Computed values

Formula	Symmetry	Theory	Magnetic moment [μB per atom]
Li₂WO₄	No. 227	HSE	0.00
Rb₂AgCrCl₆	No. 164	r²SCAN	0.00